Calculated properties

compound; symmetry; system; theory; remark; result
α-cristobalite SiO2(101) surface with 4.9 single silanol groups per nm²; -; "N atom (in C8H19MoN2S; bonded to C and Mo; one of 2 alike) of the adsorbed product of the step O-Mo(NtBu)2(NMe2)* + H2S → O-Mo(NtBu)2(SH)* + HNMe2 (earlier: Mo(NtBu)2(NMe2)2 binds at O-H and loses NMe2 as HNMe2), adsorbed at an areal density of 0.61/nm²"; r²SCAN+rVV10; the product may have lower forms; "interatomic distance between bonded N and C atoms 1.45 Å; interatomic distance between bonded N and Mo atoms 1.74 Å; vertical distance above the highest heavy atom of the adsorbate-free surface 2.0 Å"
Ga-Zn-O in the amorphous phase (Ga:Zn at. ratio 5:1); -; "O atom (bonded to 2 Ga and 1 Zn; 2.63 Å from the defect) at an O vacancy holding two H (charge 0; as two H on metals; the missing O was bonded to 3 Ga; nearest metals Ga at 1.7 Å, Ga at 1.9 Å, Ga at 2.1 Å, Zn at 2.9 Å and Ga at 3.0 Å)"; r²SCAN; "such values missed their lab check; a learned potential made the glass"; "¹⁷O quadrupole coupling constant (C_Q) 5.61 MHz; η (EFG) 0.39"
cyclo[CH2CH2CH2CHCH]* on Rh(100); -; -; rev-vdW-DF2; -; "shortest C–Rh bond length between adsorbate and surface 2.15 Å; shortest H–Rh bond length between adsorbate and surface 1.94 Å; adsorbate C–H bond length 1.14 Å; longest intra-adsorbate C-C bond length 1.54 Å"
bare Al(111); -; "reaction Ti(NMe2)3* → Ti(NMe2)2* + NMe2* (further dissociation; following Ti(NMe2)4 → Ti(NMe2)3* + NMe2*; the grafted Ti is bonded to three Al of the surface), 1.10 nm² cell"; r²SCAN+rVV10; a structure isn't fully relaxed; "ΔZPE‡ 0.00 eV; zero-point vibrational contribution to the energy of reaction 0.00 eV"
hydroxyl-terminated wurtzite ZnO(0001) with bridging OH at a surface density of 5.6 nm⁻²; -; "surface Zn atom (bonded to 3 O, and to N of the adsorbate; 1.1 Å below the adsorbate-free surface's top heavy atom) beside the adsorbed product of the step O-H* + Sn(iPr)(NMe2)3 → O-Sn(iPr)(NMe2)2* + HNMe2, adsorbed at an areal density of 0.92/nm²"; r²SCAN ΔSCF on r²SCAN+rVV10 geometries; "its lab check passed, but had no case like this; the slab has an unscreened polarization field; the slab's own field lowers the top's lines by roughly 0.2 eV against the substrate's; the product may have lower forms"; "Zn 2p3/2 relative binding energy (substrate line set to zero) 0.09 eV; Zn 2p3/2 BE shift from the substrate line (initial-state part only) 0.03 eV"
c-indium sesquioxide; -; complex of N at the O position and N at the O position, charge +1, C2 symmetry, local vibrational mode: the only one, mainly a stretch of N-N; r²SCAN; -; "KE(N)/KE(mode) for one of the defect's two N atoms 0.50; mode kinetic energy fraction on the second of the defect's two N atoms 0.50; angular deviation from ⟨110⟩ of the motion of the other atom of the defect's nitrogen pair 7 degrees"
In-Ga-O in the amorphous phase (In:Ga at. ratio 1:5); -; "O atom (bonded to 4 Ga; 3.01 Å from the defect) at interstitial H (charge +1; as a hydroxyl; nearest metals Ga at 2.4 Å, Ga at 2.5 Å, Ga at 2.9 Å, In at 3.0 Å and Ga at 3.1 Å)"; LAK on r²SCAN geometries; "such values missed their lab check; a learned potential made the glass; includes a lasting rearrangement of the glass; the sign means little, as η is near 1"; ¹⁷O quadrupole coupling constant (C_Q) -2.73 MHz
AlH(CH3) adsorbed on the CH3-precovered Al-terminated RuAl(100) surface (6.5 CH3/nm²); -; slab area 1.07 × 10⁻¹⁴ cm² per cell; r²SCAN+rVV10//rev-vdW-DF2; the same calculation in rev-vdW-DF2 missed its lab check on clean surfaces; "E_f relative to Al(s) and CH4(g) 0.44 eV; ΔΔE_ads vs. clean surface (positive = weaker binding) 0.22 eV"
sinoite (disilicon dinitride oxide); -; complex of B at the Si position and C at the N position, charge -1, spin 1/2, about C1 symmetry, nucleus: N with 3 Si at 1.72 to 1.73 Å, 2.83 Å from the atom with the most spin; HSE; -; "isotropic part of the nitrogen-14 hyperfine tensor 7.80 MHz; ¹⁴N anisotropic hyperfine constant b (A∥ = a + 2b) 1.42 MHz; CQ(¹⁴N) -2.07 MHz; quadrupole asymmetry parameter 0.07; net unpaired spin inside the atomic Voronoi polyhedron 0.027 electrons; Ns↑ − Ns↓ in the atom's PAW sphere 0.003 electrons"
niobium mononitride; Fm-3m; under equibiaxial tensile strain in the (110) plane, relaxed along the normal; GGA-PBEsol; "not checked against measurements; in r2SCAN the structure is unstable, or nearly so, even before it's strained; earlier instabilities weren't tested"; "biaxial σ_ideal (true stress, first peak) 59.1 GPa; engineering strain at the ideal biaxial strength 26 %"
amorphous In-Ga-Zn-O (In:Ga:Zn = 10:1:1); -; "O atom (neighbours Ga at 2.03 Å (which has 5 O), In at 2.07 Å (4 O), In at 2.10 Å (5 O), In at 2.29 Å (6 O); 3.58 Å from the defect) at an O vacancy holding one H (charge 0; as H on metal; the missing O was bonded to 4 In; nearest metals In at 1.9 Å, In at 2.0 Å, In at 2.5 Å, In at 2.9 Å and In at 4.1 Å)"; HSE06 on r²SCAN geometries; "not checked against measurements; a learned potential made the glass; it may ionize in a larger cell; this form is never the stable one in HSE06"; "isotropic hyperfine interaction constant of the ¹⁷O nucleus -36.8 MHz; principal ¹⁷O hyperfine coupling constant of smallest magnitude -28.2 MHz; intermediate-magnitude principal value of the ¹⁷O hyperfine tensor -28.6 MHz; largest-magnitude principal value of the ¹⁷O hyperfine tensor -53.6 MHz"
alpha-Al2O3; R-3c; C on Al's site next to La on Al's site, charge 0, spin 1/2, about C1 symmetry, nucleus: O with 1 C at 1.42 Å and 3 Al at 1.90 to 2.11 Å, 1.42 Å from the atom with the most spin; DD-PBE0 on HSE06 geometries; -; "¹⁷O Fermi contact term -37.0 MHz; axial component of the ¹⁷O hyperfine tensor, (A∥ − A_iso)/2 -10.8 MHz; ¹⁷O quadrupolar coupling constant CQ -7.65 MHz; net unpaired spin inside the atomic Voronoi polyhedron 0.054 electrons"
amorphous In-Ga oxide (In:Ga = 2:1); -; "In atom (bonded to 5 O; 3.88 Å from the defect) at an O vacancy holding one H (charge +1; as H on metal; the missing O was bonded to 1 In and 2 Ga; nearest metals Ga at 1.9 Å, Ga at 2.5 Å, In at 2.6 Å, In at 2.9 Å and Ga at 3.6 Å)"; LAK on r²SCAN geometries; "such values missed their lab check, which had only other elements; a learned potential made the glass"; ¹¹⁵In quadrupolar coupling constant C_Q 144 MHz
the reaction CuI* + Al* → AlI* + Cu* on Al-terminated θ-CuAl2(001) precovered with 15.7 Al per nm²; -; 1.46 nm² cell; optB88-vdW//rev-vdW-DF2; "this method puts whole depositions too far uphill; the surface itself rearranges; it may split as it lands; an adsorbed state may be short-lived"; surface reaction energy ΔE, each adsorbate in its own cell -0.21 eV
ditungsten nitride; I4_1/amd; interstitial Cd (Cd_i) diffusion; r²SCAN; -; "net Bader charge of the Cd atom in the transition state 0.08 e; μ(Cd) at the transition state 0 Bohr magnetons; relaxation volume at the saddle point 29.3 Å³; minimum Cd-W distance at the transition state 2.37 Å; minimum Cd-N distance at the transition state 2.38 Å"
Cl-terminated (-111) surface of monoclinic HfO2 with 9.2 Cl atoms per nm²; -; reaction Hf* + 4 Cl* + 3 CH3COOH(g) → Hf vacancy + HfCl(CH3COO)3(g) + 3 HCl(g) at a top Hf atom (originally bonded to 4 O and 3 Cl), periodic surface cell, 1.31 nm² in area; ωB97M-V//r²SCAN+rVV10; "r2SCAN+rVV10 missed its lab check on which materials etch; includes the strain of a crowded layer; may include a rearrangement of the surface"; total reaction energy per atom removed 1.23 eV